DFT results

ordered Sn0.5Ge0.5 (P63mc, no. 186) by PET-MAD-S 1.6 (machine-learned potential) => formation enthalpy 0.0 eV/atom
ordered PdGe0.5Si0.5 (Pmn21, no. 31) by PET-OMat-S (machine-learned potential) => formation enthalpy -0.5 eV/atom
Ti3MoCo8 (R3m) by PET-OMat-S (machine-learned potential) => formation enthalpy -0.2 eV/atom
Hf4Pt7Ge6 (hafnium platinum germanide) (Im-3m, no. 229) by PW91 (remark: doubtful: it includes the strain energy of another functional's geometry) => formation enthalpy -0.6 eV/atom
ZrCl (zirconium monochloride) (P63mc, no. 186) by PET-OMAD-S (machine-learned potential) (remark: doubtful: it includes the strain energy of another functional's geometry) => formation enthalpy -1.0 eV/atom [measured: ZrCl (R-3m): formation enthalpy = -63 kcal/mol (single crystal, 298.15 K)]
ScTaGa2 intermetallic (Pmm2, no. 25) by PBE (remark: doubtful: it includes the strain energy of another functional's geometry) => formation enthalpy -0.2 eV/atom
CsPdCrF6 (cesium palladium chromium fluoride) (Imma, no. 74) by PBE+U => formation enthalpy -2.6 eV/atom
NiAs-type magnesium selenide (P63/mmc, no. 194) by PET-OMat-S (machine-learned potential) => formation enthalpy -1.2 eV/atom [measured: MgSe (rocksalt, Fm-3m): formation enthalpy = -272.3 kJ/mol (298 K)]
ordered GeS1.5Se0.5 (P3m1, no. 156) by PET-OMAD-S+D3(BJ) (machine-learned potential) => formation enthalpy -0.4 eV/atom
Mg2ReB6 (P6/mmm) by PET-OMat-S (machine-learned potential) => formation enthalpy -0.1 eV/atom
ordered GaP0.5Sb0.5 (Ima2, no. 46) by PET-MAD-S 1.6 (machine-learned potential) => formation enthalpy -0.3 eV/atom
ordered WSe1.5Te0.5 (P3m1, no. 156) by LDA (remark: doubtful: it includes the strain energy of another functional's geometry) => formation enthalpy -0.4 eV/atom
NaSnFBr2 (P4/mmm) by PBEsol => formation enthalpy -1.5 eV/atom
ordered HfS1.25Te0.75 (Pm, no. 6) by rev-vdW-DF2 (remark: doubtful: it includes the strain energy of another functional's geometry) => formation enthalpy -1.5 eV/atom
Sb2Te3 (antimony telluride) (C2/c, no. 15) by r2SCAN+D3(BJ) => formation enthalpy 0.0 eV/atom [measured: Sb2Te3 (rhombohedral, R-3m): formation enthalpy = -56.5 kJ/mol (298 K)]
Sr3PbTi2O9 (strontium lead titanium oxide) (P4/mmm, no. 123) by LDA (remark: doubtful: it includes the strain energy of another functional's geometry) => formation enthalpy -3.0 eV/atom
ZrNbCN (R3m, no. 160) by SevenNet-0 (machine-learned potential) => formation enthalpy -1.1 eV/atom
HfTiN2 (P4/mmm) by PBE => formation enthalpy -1.7 eV/atom
Sc2PCl3 (P4/mmm, no. 123) by MACE-MPA-0 (machine-learned potential) => formation enthalpy -1.7 eV/atom
Ta3Nb3Pb2 (Pmm2) by PBEsol => formation enthalpy 0.2 eV/atom
NbMnSi (P-62m) by PBEsol => formation enthalpy -0.6 eV/atom
CdPbTe2 (P-4m2) by PBEsol => formation enthalpy -0.2 eV/atom
Mn3OF5 (C2/m, no. 12) by PBE+U => formation enthalpy -2.8 eV/atom
AlB3P4 (Imm2, no. 44) by PET-OMat-S (machine-learned potential) (remark: doubtful: it includes the strain energy of another functional's geometry) => formation enthalpy 0.2 eV/atom